Simulation summary

crystal, symmetry, measured, theory, remark, heat of formation [eV/atom]
Cu5Pt, "Pmmm, #47", -, GGA-PBE, -, -0.1
CaCdIn10, "P6/mmm, #191", -, LDA, -, 0.0
BiNaSe2, "R-3m, #166", -, PET-OMat-S (machine-learned potential), -, -0.7
As3H2NaO9, "P-1, #2", -, SevenNet-l3i5 (machine-learned potential), -, -1.2
BaSrTi2O6, Amm2, -, revPBE, -, -3.1
O3SiSn, "R32, #155", -, r²SCAN, doubtful: it includes the strain energy of another functional's geometry, -1.8
Au3RbSe2, "P-3m1, #164", -, PBEsol+D3(BJ), -, -0.3
AlGa3N4, "R-3m, #166", -, r²SCAN, -, -0.5
Ga2Ge2Te5, "P-3m1, #164", -, r²SCAN, doubtful: it includes the strain energy of another functional's geometry, -0.1
F9O3V4, "C2, #5", -, PBE+U, -, -3.0
HfNi2Ta, "P4/mmm, #123", -, SevenNet-l3i5 (machine-learned potential), -, -0.3
B2C3Cd6O3, "Pmm2, #25", -, optB86b-vdW, doubtful: it includes the strain energy of another functional's geometry, 0.0
Al3V3N8, Pm, -, GGA-PBEsol, -, -0.9
GaMgO4Sc, "R3m, #160", -, MACE-MPA-0 (machine-learned potential), -, -2.8
NbScSi4, "F222, #22", -, GGA-PBEsol, -, -0.6
In3Sn, "C2/m, #12", -, PET-OMAD-S (machine-learned potential), doubtful, 0.0
strontium zirconium oxide (SrZrO3), "Amm2, #38", SrZrO3 (Pnma): formation enthalpy -1778.2 kJ/mol (298 K), r²SCAN, doubtful: it includes the strain energy of another functional's geometry, -3.5
AuNiSn8, "C222, #21", -, GGA-PBE, -, 0.0
MoWS2Se2, P-6m2, -, r²SCAN, doubtful: it includes the strain energy of another functional's geometry, -0.8
Ag2InSb, P4/mmm, -, GGA-PBEsol, -, 0.1
As2PbSn, "R3m, #160", -, PET-OMAD-S (machine-learned potential), doubtful: it includes the strain energy of another functional's geometry, 0.1
ReSiY, "P4/nmm, #129", -, GGA-PBEsol, -, -0.5
NbP2Ta, "Fmm2, #42", -, PET-OMat-S (machine-learned potential), -, -1.0
beta-indium(II) selenide, -, InSe (phase not stated): formation enthalpy -0.6115 eV/atom (298.15 K), PET-OMAD-S+D3(BJ) (machine-learned potential), -, -0.4
iron disilicide (FeSi2), "P6/mmm, #191", "FeSi2 (β-lebeauite, Cmce): formation enthalpy -19.4 kcal/mol (298 K)", GGA-PBEsol, doubtful, 0.3
S3Se2Sn6Te, "P2/m, #10", -, PET-OMat-S (machine-learned potential), -, -0.4
yttrium monoaluminate (YAlO3), "R3m, #160", "YAlO3 (perovskite, Pnma): formation enthalpy -1813.4 kJ/mol (298 K)", GGA-PBE, -, -3.2
Hg4MgTe5, "I-4m2, #119", -, PET-OMat-S (machine-learned potential), -, -0.3
CaGe2Si2Zr, "Imm2, #44", -, GGA-PBE, -, -0.3
Ti2V3MoN6, P3m1, -, r²SCAN, doubtful: it includes the strain energy of another functional's geometry, -1.3
B5In3N8, "P3m1, #156", -, r2SCAN+D3(BJ)-ATM+SOC, doubtful: it includes the strain energy of another functional's geometry, 0.1
GaKZn2, "F-43m, #216", -, GGA-PBEsol, -, 0.3